Calculated properties

NaAlSi (P4/nmm, #129), (001)-plane biaxial strain: +1% | DFT (PBEsol) | E_strain: 1.327 meV/atom | average in-plane normal stress (+ tensile, − compressive): 1.039 GPa
TaNb3C4 (Pm-3m, #221) | PET-OMAD-S (machine-learned potential) | Voigt–Reuss–Hill shear modulus: 137.8 GPa | Young's modulus E in the Hill approximation: 354.8 GPa | highest Γ-point phonon frequency of the simulation cell: 590.1 cm-1 | alloy formation enthalpy from the Fm-3m parent compounds TaC and NbC: -3.333 meV/atom | Hill-averaged Poisson ratio: 0.287 | longitudinal wave velocity of the polycrystalline aggregate: 6.944 km s⁻¹
alpha-calcium | DFT (PBE) | electronic DOS in a window of about ±0.2 eV centered on the Fermi energy: 1.260 states/eV per atom | mean Fermi speed: 3.688 10⁵ m/s | Drude ħω_p (rms average over x, y and z): 4.240 eV | orientation-averaged ρλ product: 12.10 10⁻¹⁶ Ω m²
cubic aluminum phosphide, at a pressure of 6 GPa | hybrid DFT (HSE06) | calculated E_g (direct): 4.627 eV; vs experiment: AlP (zincblende, F-43m) at ambient pressure: smallest direct gap = 3.62 eV (300 K, excitonic gap, photoluminescence)